crystal	symmetry	method	remark	formation energy referenced to the P4/mmm phases of BaPbHf₂O₆ and BaPbZr₂O₆ [meV per atom]
orthorhombic BaPbHfZrO₆	Pmmm	PBE0	doubtful: it includes the strain energy of another functional's geometry	0.198